DFT results

Sb substituting for Rh in RhO2 (space group P42/mnm) (1 in 8) was studied in GGA-PBE, where its substitution energy equals -1.52 eV.

Si substituting for Ga (next to 1 As, 1 P and 2 Sb) in Ga2Al4As2PSb3 (space group Pm) (1 in 4) was studied in vdW-DF-cx (remark: doubtful: it includes the strain energy of another functional's geometry), where its substitution energy equals 1.14 eV.

The P_S defect (next to 3 Ti) in MoTiS₄ (space group P6̄m2, hexagonal) (1-in-16 replacement) was studied in DFT-LDA (remark: doubtful: it includes the strain energy of another functional's geometry), where its substitution energy equals 2.54 eV.

Within MACE-MPA-0 (machine-learned potential), Al substituting for Cd in CdSiCTe (space group R3m) (1 in 7) is found to have a substitution energy of -2.30 eV.

Au substituting for Ag (9-fold site) in MgYAg (space group P31m) (1 in 9) was studied in PET-OMat-S (machine-learned potential) (remark: doubtful: it relaxed to a cell whose proportions differ from the given one's by over 8%), where its substitution energy equals -1.28 eV.

The As_Te defect in rhodium ditelluride (space group Pa3̄, cubic) (1-in-16 replacement) was studied in DFT-LDA (remark: doubtful: it includes the strain energy of another functional's geometry), where its substitution energy equals -0.05 eV.

Bi substituting for Sb in Mg6GaSb (space group Pmm2) (1 in 4) was studied in PBE+D4 (remark: doubtful: it includes the strain energy of another functional's geometry), where its substitution energy equals 0.23 eV.

Within GGA-PBEsol, the Sb_Cd defect in defect chalcopyrite cadmium indium telluride (1-in-5 replacement) (remark: doubtful) is found to have a substitution energy of 2.04 eV.

The Sb_Se defect in SnTiS₃Se (space group P3m1, trigonal) (1-in-4 replacement) was studied in MACE-MPA-0 (machine-learned potential) (remark: doubtful: it includes the strain energy of another functional's geometry), where its substitution energy equals 1.47 eV.

The Pb_Mo defect in MoWGeSi₃ (space group P4mm, tetragonal) (1-in-4 replacement) was studied in DFT-LDA, where its substitution energy equals 7.33 eV.

Within PBE+D3, the N_O defect in pyrite-type HAlO₂ (1-in-16 replacement) (remark: doubtful: it includes the strain energy of another functional's geometry) is found to have a substitution energy of 5.17 eV.

Within GGA-PBEsol, the Lu_Ca defect in NbCa₃O₄ (space group Pm3̄m, cubic) (1-in-12 replacement) (remark: doubtful) is found to have a substitution energy of -0.29 eV.

The As_C defect in diamond (carbon) (1-in-54 replacement) was studied in GGA-PBE, where its substitution energy equals 10.10 eV.

Within PET-OMAD-S (machine-learned potential), the Zn_Ga defect in AlGaNP (space group Pmm2, orthorhombic) (1-in-8 replacement) is found to have a substitution energy of 0.54 eV.

Ga substituting for Zn (site 2 of 2) in 4H-ZnS (space group P63mc) (under +1.6% of biaxial strain in the (0001) plane, 1 in 16) was studied in DFT-LDA (remark: doubtful: it includes the strain energy of another functional's geometry), where its substitution energy equals 1.48 eV.

Rb substituting for Ba in cubic perovskite BaRuO3 (space group Pm-3m) (1 in 7) was studied in MACE-MPA-0 (machine-learned potential), where its substitution energy equals 3.00 eV.

The As_Si defect (next to 2 Ge, 3 Si, 2 V and 3 W) in W₂VGe₃Si₃ (space group Cm, monoclinic) (1-in-9 replacement) was studied in SevenNet-0 (machine-learned potential), where its substitution energy equals 0.69 eV.

Te substituting for S (next to 1 Cd and 3 Mg) in MgCdS2 (space group P3m1) (1 in 18) was studied in PET-OMat-S (machine-learned potential), where its substitution energy equals 1.09 eV.

The Zn_In defect (site 3 of 4) in ordered In₀.₈Ga₀.₂Sb (space group Cm, monoclinic) (1-in-12 replacement) was studied in PET-OMat-S (machine-learned potential), where its substitution energy equals 0.29 eV.

Within GGA-PBEsol, the Ge_Al defect in Al₂YLaO₆ (space group R32, rhombohedral) (1-in-8 replacement) is found to have a substitution energy of 6.50 eV.

Within GGA-PBEsol, the Al_Si defect in nickel monosilicide (space group Pmmn, orthorhombic) (1-in-16 replacement) is found to have a substitution energy of -0.16 eV.

The Ga_Ge defect (next to 1 Ge and 3 Si) in ordered Ge₀.₄Si₀.₆ (space group C2/m, monoclinic) (1-in-12 replacement) was studied in GGA-PBEsol (remark: doubtful), where its substitution energy equals 0.40 eV.

The Al_Sn defect in ordered Sn₀.₂₅Si₀.₇₅ (space group P4̄m2, tetragonal) (1-in-8 replacement) was studied in TPSS (remark: doubtful: it includes the strain energy of another functional's geometry), where its substitution energy equals 0.07 eV.

The As_N defect (next to 3 Ga and 1 Sc) in ScGa₂N₃ (space group P6₃mc, hexagonal) (1-in-24 replacement) was studied in r²SCAN, where its substitution energy equals 1.92 eV.

Au substituting for Pd in LiPd2Sn (space group Fm-3m) (1 in 16) was studied in GGA-PBE, where its substitution energy equals 0.60 eV.

Within PBEsol+D3(BJ), I substituting for Se in InGa3SeS3 (space group P3m1) (1 in 4) (remark: doubtful: it includes the strain energy of another functional's geometry) is found to have a substitution energy of 1.05 eV.

Within PBE+D3(BJ), the Bi_S defect in Mo₂SSeTe₂ (space group P3m1, trigonal) (1-in-4 replacement) is found to have a substitution energy of 2.09 eV.

Within GGA-PBEsol, the Bi_Sn defect in SnGeSi₂O₈ (space group Pm, monoclinic) (1-in-4 replacement) is found to have a substitution energy of 3.86 eV.

Within r²SCAN, Ga substituting for Ge in Ru2GeSi (space group P4/mmm) (1 in 8) (remark: doubtful: it includes the strain energy of another functional's geometry) is found to have a substitution energy of -0.67 eV.

Within rev-vdW-DF2, the P_Se defect in MoSSe (space group P6̄m2, hexagonal) (biaxial ε_∥ = +2% on (0001), doping level 1/8) is found to have a substitution energy of 1.24 eV.

Br substituting for I in a sheet of YCI (1 in 8) was studied in MACE-MPA-0 (machine-learned potential), where its substitution energy equals -0.69 eV.

Within PBE+D3(BJ), the Zn_Ga defect in gallium antimonide (1-in-16 replacement) (remark: doubtful: it includes the strain energy of another functional's geometry) is found to have a substitution energy of 0.29 eV.